Simulation summary

Formula & Symmetry & Theory & Remark & ΔH$_{mix}$ relative to In$_3$Ga$_3$Sb$_2$P$_4$ (Cm) and In$_3$Ga$_3$Sb$_2$As$_4$ (Cm) [meV atom⁻¹] \\
\hline
In$_3$Ga$_3$Sb$_2$As$_2$P$_2$ & Cm, #8 & MS1 & doubtful: it includes the strain energy of another functional's geometry & -1.853 \\